Computed values

We ran HSE06 on BaSr2CaZr2Ti2O12 (space group R3m) (remark: doubtful: it includes the strain energy of another functional's geometry) and found that its energy relative to the composition-weighted average of BaSr3Zr2Ti2O12 and BaCa3Zr2Ti2O12 in their R3m forms is 0.241 meV atom⁻¹.